DFT results

| formula | case | method | remark | activation barrier with respect to the separately adsorbed reactants [eV] |
|---|---|---|---|---|
| reaction Co(acac)* + H* → Co* + Hacac* on Co/Si-terminated CoSi(100) | Hacac: acetylacetone (enol), acac: acetylacetonate | r2SCAN+rVV10//rev-vdW-DF2 | the same calculation in rev-vdW-DF2 missed its lab check; the energy of spin polarization is rev-vdW-DF2's; may be too high, as its change with spin is borrowed; the saddle is only one stage's, and another may be higher; DFT didn't follow the whole path; the slab's lower magnetic state isn't used | 1.97 |
| reaction of TiCl<sub>2</sub>* with H* to form TiCl* and HCl* on Si-terminated C49-TiSi<sub>2</sub>(021) (cell with a < c < b) | - | r2SCAN+rVV10//rev-vdW-DF2 | the same calculation in rev-vdW-DF2 missed its lab check; only an estimate, as no saddle converged | 1.57 |
| NbI<sub>5</sub> + SiH<sub>3</sub> → NbI<sub>4</sub> + SiH<sub>3</sub>I reaction with all species adsorbed on Si-terminated NbSi<sub>2</sub>(10-12) | - | r2SCAN+rVV10//rev-vdW-DF2 | the same calculation in rev-vdW-DF2 missed its lab check; only an estimate, as no saddle converged | 0.84 |
| reaction CH<sub>3</sub>* + O* → CH<sub>2</sub>* + OH* on the Co(0001) surface | - | rev-vdW-DF2 | this method missed its lab check | 1.27 |
| reaction Rh(CH<sub>2</sub>CHCH<sub>2</sub>)<sub>2</sub>* + H* → Rh(CH<sub>2</sub>CHCH<sub>2</sub>)* + CH<sub>3</sub>CHCH<sub>2</sub>* on the Rh(111) surface | - | RPBE//rev-vdW-DF2 | the saddle is only one stage's, and another may be higher; DFT didn't follow the whole path | 0.78 |
| reaction MoF<sub>5</sub>* + Zn* → MoF<sub>4</sub>* + ZnF* on the Mo(110) surface | - | r2SCAN+rVV10//rev-vdW-DF2 | the same calculation in rev-vdW-DF2 missed its lab check; only an estimate, as no saddle converged | 0.47 |
| reaction Ru(dmpd)* + H* → Ru* + Hdmpd* on Ru(10-15) | Hdmpd: 2,4-dimethyl-1,3-pentadiene, dmpd: 2,4-dimethylpentadienyl | rev-vdW-DF2 | this method missed its lab check; the saddle is only one stage's, and another may be higher; DFT didn't follow the whole path | 1.29 |
| H transfer from adsorbed NH<sub>3</sub> to adsorbed acac, giving Hacac* + NH<sub>2</sub>*, on Ir(211) | Hacac: acetylacetone (enol), acac: acetylacetonate | rev-vdW-DF2 | this method missed its lab check; the barrier may be too low, as DFT didn't follow the whole path | 1.06 |
| *Si<sub>2</sub>H<sub>6</sub> + *Cl → *SiH<sub>3</sub>SiH<sub>2</sub> + *HCl on MoSi<sub>2</sub>(10-11) (hexagonal, Si-terminated) | - | RPBE//rev-vdW-DF2 | - | 1.69 |
| reaction MoH* + H* → Mo* + H2* on Mo/N-terminated β-Mo2N(001) | - | r2SCAN+rVV10//rev-vdW-DF2 | the same calculation in rev-vdW-DF2 missed its lab check; only an estimate, as no saddle converged | 0.92 |
| elementary step acac* + O* → CH<sub>3</sub>C(O)CHC(CH<sub>2</sub>)O* + OH* on the (111) surface of copper | acac: acetylacetonate | optB88-vdW//rev-vdW-DF2 | the same calculation in rev-vdW-DF2 missed its lab check; a lower minimum lies just before the saddle | 0.51 |
| Al(CH<sub>3</sub>)<sub>2</sub>Cl<sub>2</sub>* + CoCl* → Al(CH<sub>3</sub>)Cl<sub>2</sub>* + Co(CH<sub>3</sub>)Cl* step on the (110) surface of CoAl with mixed Al/Co termination | - | r2SCAN+rVV10//rev-vdW-DF2 | the same calculation in rev-vdW-DF2 missed its lab check; a bond is so stretched that an adsorbate may be little more than its pieces; a pose with a barely broken bond is lower; the energy of spin polarization is rev-vdW-DF2's; the program warned about an electronic state; the slab's lower magnetic state isn't used; further bonds break past the saddle | 0.59 |
| reaction Al(CH3CH(CH2)CH3)2* + Ti(N(CH3)2)2Cl2* → Al(CH3CH(CH2)CH3)2Cl* + Ti(N(CH3)2)2Cl* on Al-terminated γ-TiAl(110) | - | r2SCAN+rVV10//rev-vdW-DF2 | the same calculation in rev-vdW-DF2 missed its lab check; the slab's lower magnetic state isn't used | 0.61 |
| reaction NH* + O* → OH* + N* on Ni/Si-terminated NiSi(010) (axes b < a < c) | - | rev-vdW-DF2 | this method missed its lab check | 1.56 |
| Cl abstraction from Cp2ScCl* by AlI<sub>2</sub>* yielding Cp2Sc* and AlClI<sub>2</sub>* on the Al/Sc termination of Al<sub>3</sub>Sc(111) | - | r2SCAN+rVV10//rev-vdW-DF2 | the same calculation in rev-vdW-DF2 missed its lab check | 0.34 |
| reaction Ni(CH<sub>3</sub>)Cl* + H* → NiCl* + CH<sub>4</sub>* on the Al/Ni-terminated NiAl(110) surface | - | r2SCAN+rVV10//rev-vdW-DF2 | the same calculation in rev-vdW-DF2 missed its lab check; the saddle is only one stage's, and another may be higher; DFT didn't follow the whole path | 0.48 |